Calculated properties

polar o-phase (Pca21) HfO2 (101) film with 8 layers of metal ions and vacuum on both sides, polar axis c, with 1 × (3 O replaced by 2 N) on each face per 36 Å² cell, faces named by its polarization as cut; one-shot HSE06 on r2SCAN+rVV10 orbitals and geometries (remark: not checked against measurements; the film left that phase as it relaxed, and what it became depends on the search; the k-mesh can miss a band edge); ionisation energy EI on the P+ side 6.07 eV; IP (P⁻ surface) 6.06 eV; EA of the positively polarized surface 1.21 eV; electron affinity of the negative polar surface 1.21 eV; calculated band gap Eg (counting any surface states) 4.86 eV
dissociative (e,2e) ionization of gas-phase GaH3(PH3) to PH3⁺ and neutral GaH3; PBE0-D3(BJ)//ωB97X-D3(BJ) (remark: not checked against measurements); 0 K thermochemical limit for the reaction 10.27 eV
a-Ta2O5 with a surface OH coverage of 4.7 per nm², bis(cyclopentadienyl)ruthenium adsorbed, in-plane cell area 1.27 nm²; transition-state theory on HSE06-D3(BJ)//r2SCAN+rVV10 (remark: not checked against measurements; one patch of a glass that a learned potential made; the slab has a lower form); activation energy of non-dissociative desorption at 250 °C (Arrhenius) 1.20 eV; log10 of the rate coefficient for molecular desorption in s⁻¹ at 150 °C 2.4; log10 of the rate coefficient for molecular desorption in s⁻¹ at 250 °C 5.2; log10 of the rate coefficient for molecular desorption in s⁻¹ at 350 °C 7.0; log10 of the rate coefficient for molecular desorption in s⁻¹ at 450 °C 8.3
CH2CNCH/Ir(111); r2SCAN+rVV10//rev-vdW-DF2 (remark: the same calculation in rev-vdW-DF2 missed its lab check); formation energy E_f with respect to gaseous CH4, NH3 and H2 3.91 eV
H3PO4-induced Sn–O bond scission in Sn(OH)3-OSi(OH)3 (a cluster representing tin silicate) in water, 3 additional explicit water molecules, 1 M etchant, pathway in which the metal first binds the incoming group; B3LYP-D4/C-PCM (remark: this method missed its lab check; the vibrations don't confirm a saddle; the metal has fewer neighbors than in many solids, so may react far more easily than its film; the metal may hold too few waters; ωB97M-V's barriers on metals are below measured ones; forms with a further bridge, which can be much lower, were left out); Gibbs energy change at 25 °C on going from the structure at the foot of the ωB97M-V barrier to the one at its top 49.7 kJ/mol
a free-standing (-201) film of 4 cation layers cut from β (C2/m) Ga2O3, indexed on a 12.2 × 3.0 × 5.8 Å cell, bare; HSE06 on r2SCAN+rVV10 geometries (remark: not checked against measurements; the film left that phase as it relaxed, and what it became depends on the search); slab energy in excess of the bulk crystal divided by the total area of both surfaces 0.957 J m⁻²; energy relative to the bulk β (C2/m) phase 334.9 meV per cation; magnitude of the vacuum-level step across the film 0.00 eV
N2H4/Mo(321); RPBE//rev-vdW-DF2 (remark: the same calculation in rev-vdW-DF2 missed its lab check); adsorption energy E_ads (negative = bound) -1.14 eV; formation energy with NH3(g) and H2(g) as reference states 0.88 eV
free-standing (110)-oriented anatase TiO2 film (I41/amd, 12 cation layers thick), adsorbate density 1 H2O/25 Å² on each face; r2SCAN+rVV10 (remark: not checked against measurements; sensitive to the arrangement of H; the k-mesh can miss a band edge); ionization energy averaged over both surfaces 7.76 eV; electron affinity χ (two-surface average) 5.03 eV; calculated band gap Eg (counting any surface states) 2.73 eV
amorphous HfO2 on amorphous InGaZnO4, O atom (bonded to 1 Zn at 1.92 Å and 2 In at 2.06 to 2.10 Å; 3.2 Å from the defect's centre; 4.6 Å into the amorphous InGaZnO4 from the interface) at an O vacancy (charge 0; 5.2 Å into the amorphous InGaZnO4 from the interface) in a stack; PBEsol ΔSCF on HSE06 geometries (remark: atoms' shifts narrowly missed their lab check; one small model of the interface); O 1s BE shift vs. the same atom without the defect -0.26 eV; initial-state O 1s binding energy shift relative to the same atom in the defect-free structure -0.15 eV; final-state relaxation contribution to the O 1s BE shift vs. the same atom with no defect -0.11 eV
clean copper (111) surface, tricarbonyl(1,3-cyclohexadiene)ruthenium adsorbed, in-plane cell area 0.88 nm²; transition-state theory on rev-vdW-DF2//r2SCAN+rVV10 (remark: this method missed its lab check on desorption; a lower, reacted state exists); log10 of the rate coefficient for molecular desorption in s⁻¹ at 150 °C 11.9
amorphous In-Ga-Zn-O (In:Ga:Zn = 2:3:1), O atom (bonded to 2 In and 1 Ga at 1.87 to 2.14 Å), pristine structure from quench run 2; HSE06 on r2SCAN geometries (remark: such values missed their lab check; a learned potential made the glass); ¹⁷O quadrupolar coupling constant C_Q -4.31 MHz
reaction Ti(N(CH3)2)Cl* → TiCl* + N(CH3)2* on Al-terminated γ-TiAl(110); harmonic transition-state theory on optB88-vdW//rev-vdW-DF2 (remark: the same calculation in rev-vdW-DF2 missed its lab check on barriers); log10 k_fwd (s⁻¹) at 200 °C 0.7; log10 k_fwd (s⁻¹) at 300 °C 2.7; log10 k_fwd (s⁻¹) at 400 °C 4.1; log10 of the reverse reaction rate per site in s⁻¹ at unit coverages and 300 °C 8.8
NiAl (Pm-3m), Co on Al's site; RPBE; Co defect site moment along the supercell's total magnetic moment 1.55 Bohr magnetons
initially clean Ru(0001) after adsorption of 5.3 Br atoms per nm², removal of one surface atom as RuBr4(g), 0.76 nm² slab cell; r2SCAN+rVV10 (remark: not checked against measurements; an upper bound); removal energy of the most easily removed site found, with surface species providing any ligands 11.82 eV
CuAu3 (Pm-3m), r2SCAN structure; LAK; ballistic conductance per unit area across the (001) plane 0.748 ×10¹⁵ S/m²; ballistic conductance per unit area across the (110) plane 0.791 ×10¹⁵ S/m²; ballistic conductance per unit area across the (111) plane 0.772 ×10¹⁵ S/m²
amorphous-phase InGaZnO4, Ga atom (bonded to 4 O; 3.93 Å from the defect) at an O vacancy (charge 0; the missing O was bonded to 1 In, 1 Ga and 2 Zn; nearest metals Ga at 1.5 Å, Zn at 1.7 Å, In at 2.3 Å, Zn at 2.6 Å and Zn at 3.3 Å); r2SCAN (remark: not checked against measurements; a learned potential made the glass; with the core hole its sign may differ); Ga 1s binding energy shift in the initial-state approximation, relative to the Ga mean in the pristine film 0.28 eV; Ga 1s binding energy shift in the initial-state approximation, relative to the same atom without the defect -0.05 eV
near-interface As dangling-bond trap with Al, Ga and In back bonds (one of each) for Al2O3 on As-terminated In0.5Ga0.5As(001), 1.1 Å into the In0.5Ga0.5As from interface 1, the upper As-terminated (001) face of In0.5Ga0.5As against Al2O3, total charge 0, reaction: among the atoms of As• + HF, a step that breaks F-H and forms As-H; HISS (remark: one path at one site in one model; a more direct path may be much lower; not checked against measurements); energy at the top of the minimum-energy path relative to the unreacted neutral dangling bond and isolated HF 0.25 eV
tetragonal (P42/nmc) HfO2 with Al on 3.12% of the cation sites, Gd on 3.12% of the cation sites and compensating vacancies on 1.56% of the O sites, stress-free, one quasi-random Hf30AlGdO63 cell; r2SCAN (remark: the same calculation in r2SCAN+rVV10 missed its lab check; the tetragonal cell is distorted, and is tetragonal only on average); total energy relative to the ferroelectric orthorhombic phase (Pca21) 18.8 meV per formula unit
otherwise clean Si(001)-2×1, with its top layer of Ge, reaction BH* → B* + H* (decomposition of an adsorbed fragment; the group's H moves to a surface Ge atom that is two bonds from its site) bridging the two atoms of one dimer (Ge and Ge), 2.36 nm² cell; r2SCAN+rVV10 (remark: other bonds change too); change in the calculated reaction energy on including ZPE -0.04 eV
OH-terminated SiO2(101) (α-cristobalite, single silanols, 4.9 OH nm⁻²), etch step (*O)2Si(OH)2 + H2O(g) → (*O)Si(OH)3 + *OH (H2O breaking the Si-O back bond; once the site has reacted with 1 H2O), A_cell = 1.63 nm²; HSE06-D3(BJ)//r2SCAN+rVV10 with a CCSD(T) cluster correction (remark: not checked against measurements); E_ads of the reactant (negative if bound) -0.71 eV; E_rxn (product minus isolated reactants) -0.11 eV
bare (100)-oriented silicon surface with asymmetric dimers in a primitive (2×2) pattern, I atom (in I3Ti; bonded to Ti, and to Si of the surface; one of 2 alike) of reacted TiI4 (split into I3Ti (on Si) and I (on Si)), coverage = 0.85/nm2; HSE06 ΔSCF on r2SCAN+rVV10 geometries (remark: not checked against measurements; other products may be lower); core-level I 3d5/2 binding-energy shift (relative to I bonded to Ti in gaseous titanium tetraiodide) -1.15 eV
AlN(0001) slab in which three of every four top aluminum atoms carry NH2 and the fourth carries NH3, bis(cyclopentadienyl)dihydridomolybdenum adsorbed, in-plane cell area 1.00 nm²; transition-state theory on rev-vdW-DF2//r2SCAN+rVV10 (remark: not checked against measurements; the polar slab has an unscreened field); activation energy of non-dissociative desorption at 250 °C (Arrhenius) 0.49 eV; log10 of the rate coefficient for molecular desorption in s⁻¹ at 150 °C 11.1; log10 of the rate coefficient for molecular desorption in s⁻¹ at 250 °C 12.2; log10 of the rate coefficient for molecular desorption in s⁻¹ at 350 °C 12.9
initially clean Pt(111) after adsorption of 15.0 O atoms per nm², reaction 1/2 O2(g) → O(surface), 0.80 nm² slab cell; rev-vdW-DF2//r2SCAN+rVV10 (remark: r2SCAN+rVV10 missed its lab check; a rebuilt layer, which a real surface needn't reach; r2SCAN+rVV10's magnetism here may be an artefact); average ΔE of reaction over the coverage range from zero to the present coverage -0.85 eV; average reaction energy from 11.2 per nm² to this coverage -0.63 eV
clean tungsten (110) surface, reaction HfCl4 → HfCl3* + Cl* at a full inhibitor layer of bis(dimethylamino)dimethylsilane (bound by SiMe2(NMe2)2 → SiC4H12N* + C2H6N*; 1.3 per nm²), 1.48 nm² supercell, gas pressure 10 Pa; transition-state theory on rev-vdW-DF2//r2SCAN+rVV10 (remark: not checked against measurements; from a constrained structure, not a true saddle; the inhibitors move aside, over an unknown barrier; the product can fall back, so it assumes a further step that takes 1 s; the top may be a constrained point on the way into the layer; with estimated vibrations); log10(net TOF / s⁻¹) at 150 °C, without competing reactions -3.9; log10(net TOF / s⁻¹) at 250 °C, without competing reactions -5.8; log10(net TOF / s⁻¹) at 350 °C, without competing reactions -7.1
layer of atomic H on the Al-terminated θ-CuAl2(001) surface, H areal density 9.6 atoms nm⁻²; BEEF-vdW on rescaled rev-vdW-DF2 geometries (remark: the same calculation in rev-vdW-DF2 missed its lab check on pure metals); mean adsorption energy per H atom (H taken from gaseous ½ H2, negative if exothermic) -0.01 eV
a-In-Zn-O (cation ratio In:Zn = 1:5), 10 O atoms (those within 4 Å of the defect) at interstitial H (charge -1; as H on metal; nearest metals Zn at 1.6 Å, In at 2.1 Å, Zn at 2.6 Å, Zn at 3.2 Å and Zn at 3.2 Å); r2SCAN (remark: not checked against measurements; a learned potential made the glass; usually not the lowest form at this charge; without the cell's charged background, about 0.2 eV higher per unit of positive charge); average initial-state O 1s core-level binding energy shift relative to the same atoms in the defect-free structure -0.24 eV
[MoO2F(OH)3]3- in aqueous media, distorted octahedron, spin multiplicity 2; B3LYP-D4/C-PCM with no outer waters; maximum harmonic vibrational wavenumber 3798 cm^-1
reactant complex of the gas-phase insertion Al(CH3CH(CH3)O)(CH3)2 + SiH2 → Al(CH3CH(CH3)O)(SiH2CH3)(CH3), multiplicity = 1; PW6B95-D3(BJ)//ωB97X-D3(BJ) (remark: not checked against measurements); H − H(separated reactants) at 298 K -74.3 kJ/mol
β-Si3N4(0001) with 6.0 NH2 and 6.0 NH per nm², etch step (*N)SiF3 + NH3(g) → *NH + SiF3(NH2)(g) (NH3 breaking the last Si-N back bond; once the site has reacted with 2 HF), 1.50 nm² cell; r2SCAN+rVV10 (remark: this method missed its lab check on barriers; a higher saddle may lie on the way; the saddle covers only a later part of the step); activation energy Ea, referenced to the adsorbed state 0.98 eV; relative energy of the transition state, with the separated reactants as zero 0.39 eV
the gas-phase dissociative ionization e⁻ + Si2Br6 → SiBr3SiBr2⁺ + Br + 2 e⁻, parent molecule: hexabromodisilane; ωB97M-V//ωB97X-D3(BJ) (remark: not checked against measurements); 0 K thermochemical limit for the reaction 11.05 eV
the aqueous conversion of [RuO3(OH)(H2O)]⁻ (trigonal bipyramidal, triplet) to [RuO2(OH)3]⁻ (trigonal bipyramidal, triplet), balanced by liquid water; LC-ωPBE-D3(BJ)/SMD//B3LYP-D4 with no outer waters (remark: not checked against measurements); standard Gibbs free energy change at 25 °C 1.9 kJ/mol
reaction SiH2(OH)-SiF3 + HF2⁻ (Si-Si cleavage, aqueous, Si cluster model), 3 additional explicit H₂O, etchant at 1 mol L⁻¹, associative reaction path; ωB97M-V/SMD//B3LYP-D4 (remark: this method missed its lab check; the change with temperature is unreliable); Gibbs free energy barrier at 80 °C (largest rise from the reactants or any preceding minimum) 32.2 kJ/mol; log10 of the pseudo-first-order Eyring rate constant per bond in s⁻¹ at 80 °C and 1 mol/L etchant 8.1